{"compound": "PdTiZn", "space_group": "#189", "method": "r2SCAN", "shortest Pd–Zn distance [Å]": 2.62, "shortest Ti–Pd distance [Å]": 2.73}
{"compound": "C12H9AuCl3N3", "space_group": "#2", "method": "r2SCAN+rVV10", "shortest C–H distance [Å]": 1.08, "shortest C–N distance [Å]": 1.32, "nearest-neighbour C–C distance [Å]": 1.35, "shortest Au–C distance [Å]": 1.99, "shortest Au–Cl distance [Å]": 2.31}
{"compound": "CaCoGa2", "space_group": "#63", "method": "r2SCAN", "shortest Co–Ga distance [Å]": 2.44, "shortest Ca–Co distance [Å]": 2.87}
{"compound": "CuS2SeSrY", "space_group": "#63", "method": "r2SCAN", "shortest Cu–S distance [Å]": 2.31, "shortest Cu–Se distance [Å]": 2.48, "shortest Y–S distance [Å]": 2.75, "shortest Sr–S distance [Å]": 3.07}
{"compound": "Ta6W", "space_group": "#148", "method": "r2SCAN", "shortest Ta–W distance [Å]": 2.81}
{"compound": "Mn2Pd8Sc", "space_group": "#12", "method": "r2SCAN", "shortest Mn–Pd distance [Å]": 2.66, "shortest Sc–Pd distance [Å]": 2.73}
{"compound": "C7H11CuI2N2", "space_group": "C2/m", "method": "r2SCAN+rVV10", "shortest N–H distance [Å]": 1.02, "shortest H–C distance [Å]": 1.08, "shortest N–C distance [Å]": 1.34, "nearest-neighbour C–C distance [Å]": 1.37, "shortest Cu–I distance [Å]": 2.61, "shortest H–I distance [Å]": 2.64}
{"compound": "Mg2MoRh3", "space_group": "#123", "method": "r2SCAN", "shortest Mg–Rh distance [Å]": 2.64, "shortest Mo–Rh distance [Å]": 2.69}